1. Np2ClF5 (Immm): r2SCAN meta-GGA formation energy per atom -3.9 eV/atom